## rhombohedral AlZnCu₂Sc₄(11-20) slab [R-3m, no. 166], film thickness 7.0 Å
HSE results
remark: doubtful: it includes the strain energy of another functional's geometry
specific surface energy: 1.40 J m⁻²

## InAu2SbBi2 [R3m], (11-20) surface, 7.1 Å film
GGA-PBEsol results
work function φ: 4.32 eV